DFT results

PET-OMAD-S (machine-learned potential) gives Pb₃Si₂C₃ in Amm2 (remark: doubtful: it relaxed to a cell whose proportions differ from the given one's by over 8%) an atomic volume of 19.9 Å3/atom.

SCAN gives GaSb₂BBi₄ in P3m1 a density of states N(E) averaged over approximately EF ± 0.2 eV of 0.289 states/eV per atom.

DFT (PBE) predicts that WGeSi in I4mm (remark: without LO-TO splitting) has a highest optical phonon frequency at Γ of 354 cm^-1.

GW (G₀W₀@PBE) predicts that InScN₂ in P-4m2 (on the lattice of GaScN2) has a theoretical band-gap energy of 2.51 eV.